{"formula": "NaGeBiTe3", "sg": "P3m1", "case": "+2% uniaxial strain along [0001], other dimensions held", "xc": "SCAN", "hole mass (harmonic mean over directions) [m_e]": 0.442}
{"formula": "ordered GaTe₀.₅Se₀.₅", "sg": "#186", "xc": "DFT (LDA)", "hole mass (harmonic mean over directions) [m_e]": 0.129}
{"formula": "ICl3", "sg": "P-1", "xc": "mTASK", "hole mass (harmonic mean over directions) [m_e]": 2.598}
{"formula": "cubic RbCdF3", "sg": "Pm-3m", "xc": "PBEsol+D3(BJ)", "remark": "doubtful", "hole mass (harmonic mean over directions) [m_e]": 0.960}
{"formula": "Ag3AsS4", "sg": "Pmn21", "case": "+6.75% shear strain between [100] and [010]", "xc": "MS-B86bl", "hole mass (harmonic mean over directions) [m_e]": 1.056}
{"formula": "ZrTeHI", "sg": "R3m", "xc": "rVV10", "hole mass (harmonic mean over directions) [m_e]": 0.654, "shear modulus (Hill average) [GPa]": 21.72, "Young's modulus (Hill average) [GPa]": 54.69, "elastic constant C11 [GPa]": 112.5, "elastic constant C12 [GPa]": 31.86}
{"formula": "AlSiO₃", "sg": "#162", "xc": "TASK", "hole mass (harmonic mean over directions) [m_e]": 0.886}
{"formula": "ordered BiTeI₀.₅Cl₀.₅", "sg": "#156", "xc": "r2SCAN+D3(BJ)", "hole mass (harmonic mean over directions) [m_e]": 1.086}
{"formula": "C₁₇H₂₂B₁₀", "sg": "#2", "case": "pressure: 1 GPa", "xc": "PBEsol+D3(BJ)", "remark": "doubtful", "hole mass (harmonic mean over directions) [m_e]": 3.564}
{"formula": "Hf2ZrSnS8", "sg": "P1", "case": "P1 order", "xc": "r2SCAN+D3(BJ)", "hole mass (harmonic mean over directions) [m_e]": 0.819, "energy relative to the C2/m order [meV/atom]": 1.172}
{"formula": "magnesium germanium nitride", "sg": "#166", "xc": "mTASK", "hole mass (harmonic mean over directions) [m_e]": 0.631}
{"formula": "NaBe2Zn2P3", "sg": "R3m", "case": "R3m order with 67% unlike pairs", "xc": "DFT-r2SCAN", "hole mass (harmonic mean over directions) [m_e]": 0.327, "median energy of the optical transitions [eV]": 4.729, "energy relative to the R-3m order with 67% unlike pairs [meV/atom]": -30.57}
{"formula": "Cd₂PtO₄", "sg": "#65", "xc": "BEEF-vdW", "remark": "doubtful", "hole mass (harmonic mean over directions) [m_e]": 1.136}
{"formula": "Ca₂MgS₃", "sg": "#164", "xc": "LDA+U", "hole mass (harmonic mean over directions) [m_e]": 0.493}
{"formula": "C₂₃H₁₂F₃NO₆Se₄", "sg": "#2", "case": "with the lattice vectors of C₂₃H₁₂F₃NO₆S₄", "xc": "r2SCAN+D3(BJ)", "hole mass (harmonic mean over directions) [m_e]": 2.871}
{"formula": "CaBi2TiO6", "sg": "R3", "case": "at 8 GPa", "xc": "AM05", "remark": "doubtful", "hole mass (harmonic mean over directions) [m_e]": 1.851}
{"formula": "K2TiWN4", "sg": "I-4", "xc": "r2SCAN+SOC", "hole mass (harmonic mean over directions) [m_e]": 0.898}
{"formula": "SbNO", "sg": "#24", "case": "-4.5% [001] uniaxial strain, lateral dimensions fixed", "xc": "HLE17", "hole mass (harmonic mean over directions) [m_e]": 4.068}
{"formula": "ordered Ga₀.₃₇₅Al₀.₆₂₅P₀.₁₂₅As₀.₈₇₅", "sg": "#6", "case": "-1.6% strain applied along the [001] axis", "xc": "DFT-PBEsol", "hole mass (harmonic mean over directions) [m_e]": 0.195, "energy relative to the unstrained cell [meV/atom]": 2.330, "uniaxial stress, positive in tension [GPa]": -2.022}
{"formula": "CdBe7S5Se3", "sg": "P3m1", "xc": "WC", "hole mass (harmonic mean over directions) [m_e]": 0.663}
{"formula": "CaZn₃O₄", "sg": "#8", "xc": "LAK", "remark": "doubtful", "hole mass (harmonic mean over directions) [m_e]": 0.968}
{"formula": "PbZn₂O₃", "sg": "#71", "case": "pressure: 10 GPa", "xc": "AM05", "hole mass (harmonic mean over directions) [m_e]": 0.693}
{"formula": "C11H17NO3", "sg": "P1", "xc": "HSE06+D3", "remark": "doubtful", "hole mass (harmonic mean over directions) [m_e]": 5.911}
{"formula": "WMo₂Se₄Te₂", "sg": "#156", "xc": "DFT (LDA)", "hole mass (harmonic mean over directions) [m_e]": 0.743}
{"formula": "C₆H₈Cl₂N₂Pd", "sg": "#13", "case": "(010) biaxial strain, ε = +1%", "xc": "BEEF-vdW", "hole mass (harmonic mean over directions) [m_e]": 1.224}
{"formula": "Li6TaBiO8", "sg": "Fmm2", "case": "-1% uniaxial strain along [010]", "xc": "r2SCAN+SOC", "remark": "doubtful", "hole mass (harmonic mean over directions) [m_e]": 2.674}
{"formula": "C₂H₄N₂NiSe₄", "sg": "#14", "case": "with the lattice vectors of C₂H₄N₂NiS₄", "xc": "N12", "remark": "doubtful", "hole mass (harmonic mean over directions) [m_e]": 3.377}
{"formula": "C₁₆H₁₆N₂Te₄", "sg": "#2", "xc": "rVV10", "remark": "doubtful: the gap is so narrow that the bands may be inverted", "hole mass (harmonic mean over directions) [m_e]": 1.550}
{"formula": "Rb₂GeBr₂I₂", "sg": "#139", "case": "(001) biaxial strain, ε = +1%", "xc": "LAK", "hole mass (harmonic mean over directions) [m_e]": 0.242, "energy relative to the unstrained cell [meV/atom]": 0.977, "mean in-plane stress, positive in tension [GPa]": 0.395}
{"formula": "SbAs₃Te₆", "sg": "#11", "case": "(001) biaxial strain, ε = +2.4%", "xc": "DFT-PBEsol", "remark": "doubtful: it relaxed to a cell whose proportions differ from the given one's by over 8%", "hole mass (harmonic mean over directions) [m_e]": 0.267, "energy relative to the unstrained cell [meV/atom]": 3.795, "mean in-plane stress, positive in tension [GPa]": 0.893}
{"formula": "cesium manganese bromide", "sg": "#194", "case": "(0001) biaxial strain, ε = +2%", "xc": "DFT-PBEsol", "remark": "not the ground state; doubtful", "hole mass (harmonic mean over directions) [m_e]": 1.185}
{"formula": "C₈H₁₀N₂", "sg": "#14", "case": "pressure: 4 GPa", "xc": "DFT-r2SCAN", "hole mass (harmonic mean over directions) [m_e]": 1.323}